Computed values

compound	symmetry	method	mean Bader atomic volume of strontium [Å³]	mean Bader atomic volume of tantalum [Å³]	mean Bader atomic volume of oxygen [Å³]	mean Bader atomic volume of nitrogen [Å³]
strontium tantalum oxynitride (SrTaO2N)	#20	r²SCAN	15.9	9.3	12.9	14.3